Simulation summary

crystal	functional	remark	result
Rh/Au(111) (single adatom, B step, triangular microfacet)	transition-state theory on RPBE with r²SCAN+rVV10's prefactor	the same calculation in r2SCAN+rVV10 missed its lab check on barriers; the adatom is metastable, as it's lower once it enters or rearranges the surface; functionals disagree on its spin	terrace hopping rate per path at 25 °C 4e+09 s⁻¹; terrace hopping rate per path at 100 °C 1.4e+10 s⁻¹; terrace hopping rate per path at 250 °C 5.8e+10 s⁻¹
Mg monomer at an A step (square microfacet) on Ag(111)	transition-state theory on RPBE with r²SCAN+rVV10's prefactor	the same calculation in r2SCAN+rVV10 missed its lab check on barriers; only a scale, as the barrier is under 3 kT	terrace hopping rate per path at 25 °C 5.4e+11 s⁻¹; terrace hopping rate per path at 100 °C 7.1e+11 s⁻¹; terrace hopping rate per path at 250 °C 9.7e+11 s⁻¹; terrace hopping rate per path at 400 °C 1.2e+12 s⁻¹
a single Al adatom at a close-packed step of Ta(110)	transition-state theory on r²SCAN+rVV10 with PBEsol's prefactor	this method missed its lab check on barriers; the program warned about an electronic state; the slab's magnetism may be an artefact	terrace hopping rate per path at 25 °C 2e+06 s⁻¹; terrace hopping rate per path at 100 °C 3.8e+07 s⁻¹; terrace hopping rate per path at 250 °C 1.1e+09 s⁻¹; terrace hopping rate per path at 400 °C 6.9e+09 s⁻¹
Pd monomer at an A step (square microfacet) on Pt(111)	transition-state theory on RPBE with PBEsol's prefactor	the same calculation in r2SCAN+rVV10 missed its lab check on barriers	terrace hopping rate per path at 25 °C 1.3e+09 s⁻¹; terrace hopping rate per path at 100 °C 5.8e+09 s⁻¹; terrace hopping rate per path at 250 °C 3.1e+10 s⁻¹; terrace hopping rate per path at 400 °C 8e+10 s⁻¹
single Sb atom adsorbed at a close-packed step of Ni(100)	transition-state theory on r²SCAN+rVV10 with RPBE's prefactor	this method missed its lab check on barriers	terrace hopping rate per path at 25 °C 0.046 s⁻¹; terrace hopping rate per path at 100 °C 26 s⁻¹; terrace hopping rate per path at 250 °C 37000 s⁻¹; terrace hopping rate per path at 400 °C 2e+06 s⁻¹
Zn/Hf(0001) (single adatom, B step, triangular microfacet)	transition-state theory on r²SCAN+rVV10 with PBEsol's prefactor	this method missed its lab check on barriers; the slab's magnetism may be an artefact	terrace hopping rate per path at 25 °C 5.3e+08 s⁻¹; terrace hopping rate per path at 100 °C 2.9e+09 s⁻¹; terrace hopping rate per path at 250 °C 2e+10 s⁻¹; terrace hopping rate per path at 400 °C 5.7e+10 s⁻¹
a single Bi adatom at a B step (with a triangular microfacet) of Ti(0001)	transition-state theory on PBEsol	the same calculation in r2SCAN+rVV10 missed its lab check on barriers; the program warned about an electronic state; only a scale, as the barrier is under 3 kT	terrace hopping rate per path at 25 °C 1.5e+11 s⁻¹; terrace hopping rate per path at 100 °C 2.2e+11 s⁻¹; terrace hopping rate per path at 250 °C 3.4e+11 s⁻¹; terrace hopping rate per path at 400 °C 4.3e+11 s⁻¹
Hf/Ir(111) (single adatom, B step, triangular microfacet)	transition-state theory on RPBE with r²SCAN+rVV10's prefactor	the same calculation in r2SCAN+rVV10 missed its lab check on barriers	terrace hopping rate per path at 25 °C 380000 s⁻¹; terrace hopping rate per path at 100 °C 8.6e+06 s⁻¹; terrace hopping rate per path at 250 °C 3e+08 s⁻¹; terrace hopping rate per path at 400 °C 2.1e+09 s⁻¹